Calculated properties

Calculations on La6NbO12 (R-3, rhombohedral) with DFT-r2SCAN yield a volume magnetization μ0M of 0.038 T and a spin polarization at the Fermi level of -100 %. With DFT-r2SCAN, we obtain for Sc2MnPd5 (Pbam) a volume magnetization μ0M of 0.42 T and a spin polarization at the Fermi level of -76 %. Calculations on Ca2Cu3O4Br2 (I4/mmm) with DFT-r2SCAN yield a volume magnetization μ0M of 0.063 T. With DFT-r2SCAN, we obtain for Ga2Mn3Zn (P4/mmm, tetragonal) a volume magnetization μ0M of 0.48 T and a spin polarization at the Fermi level of -9 %. With DFT-r2SCAN, we obtain for Ce5Cr2S12 (C2/m, monoclinic) a volume magnetization μ0M of 0.21 T and a spin polarization at the Fermi level of 100 %. With DFT-r2SCAN, we obtain for Ba2O6PtRh (C2/m, monoclinic) a volume magnetization μ0M of 0.084 T and a spin polarization at the Fermi level of -96 %. With DFT-r2SCAN, we obtain for InLa5Sn2 (I4/mcm, tetragonal) a volume magnetization μ0M of 0.044 T and a spin polarization at the Fermi level of 20 %. Calculations on C16H12CoN2O4 (Cc) with r2SCAN+rVV10 yield a volume magnetization μ0M of 0.095 T. With DFT-r2SCAN, we obtain for V6Fe5Ru (Immm) a volume magnetization μ0M of 0.37 T and a spin polarization at the Fermi level of 39 %. With DFT-r2SCAN, we obtain for B2FeIr5Sc2 (P4/mbm, tetragonal) a volume magnetization μ0M of 0.40 T and a spin polarization at the Fermi level of 29 %. With DFT-r2SCAN, we obtain for CeMgSn (Pnma) a volume magnetization μ0M of 0.27 T and a spin polarization at the Fermi level of 6 %. Calculations on AgBaCl6Cu2 (P-1, triclinic) with r2SCAN+rVV10 yield a volume magnetization μ0M of 0.048 T and a spin polarization at the Fermi level of -100 %.